Computed values

- tetragonal Ca$_4$SbAsBr$_2$ [I$\bar{4}$m2, no. 119]: r²SCAN atomic volume 30 Å^3/atom